Al6P4SbAs (C222) / vdW-DF-C09 / harmonic average of the effective mass of holes over crystal directions 0.315 m₀
Nb3 S10 V1 (Pm) / r²SCAN+D3(BJ) / harmonic average of the effective mass of holes over crystal directions 0.385 m₀
Li2MgSnS4 (I-4) / rSCAN / harmonic average of the effective mass of holes over crystal directions 0.836 m₀
Ag1 Al1 Sc4 Se8 (P-42m), +2.4% uniaxial strain along [100], other dimensions held / LDA / harmonic average of the effective mass of holes over crystal directions 1.295 m₀
Cd6S4SeTe (Cm) / r²SCAN+rVV10 / harmonic average of the effective mass of holes over crystal directions 0.328 m₀
Al5 As5 In1 P1 (P3m1) / r²SCAN / harmonic average of the effective mass of holes over crystal directions 0.314 m₀
silicon tetrafluoride (SiF4) (C2/c) / HSE06+D3 (remark: doubtful) / harmonic average of the effective mass of holes over crystal directions 7.504 m₀
Bi1 K1 S1 Te1 (R3m) / r²SCAN (remark: doubtful) / harmonic average of the effective mass of holes over crystal directions 2.205 m₀
Ca2 Ge1 S3 (C2/c) / SOGGA / harmonic average of the effective mass of holes over crystal directions 0.753 m₀ / median optical transition energy E_med 4.568 eV
orthorhombic tungsten trioxide (Pbcn) / HSE06 (remark: doubtful) / harmonic average of the effective mass of holes over crystal directions 1.858 m₀
magnesium tin nitride (MgSnN2) (Cm) / vdW-DF-cx (remark: doubtful) / harmonic average of the effective mass of holes over crystal directions 1.370 m₀
FrLiHgS2 (I-4m2), on the lattice of FrLiHgSe2 / GGA-PBEsol / harmonic average of the effective mass of holes over crystal directions 0.536 m₀ / median optical transition energy E_med 5.011 eV